Calculated properties

Compound, Space group, Functional, Adsorption energy E_ads of CO calculated with the HSE06 hybrid functional [eV]
Ti5B6(0 1 0) slab, Cmmm, the study of adsorption in HSE06 (starting from r²SCAN's structures), -3.738
Ag2C3S3(1 1 1) slab, P-1, the study of adsorption in HSE06 (starting from r²SCAN's structures), -0.43
NaSbI4(1 0 0) slab, C2/m, the study of adsorption in HSE06 (starting from r²SCAN+rVV10's structures), -0.01
YInTe3(0 1 0) slab, Ama2, the study of adsorption in HSE06 (starting from r²SCAN+rVV10's structures), 0.01
MoCl3(0001) slab, P-31c, the study of adsorption in HSE06 (starting from r²SCAN's structures), 0.00
Cd2SnGeN4(0 1 0) slab, Pmn2_1, the study of adsorption in HSE06 (starting from r²SCAN's structures), -0.54
Ag2HgGeSe3S(0 1 0) slab, Cm, the study of adsorption in HSE06 (starting from r²SCAN+rVV10's structures), -0.19
Bi2SeS2(0001) slab, R-3m, the study of adsorption in HSE06 (starting from r²SCAN+rVV10's structures), 0.01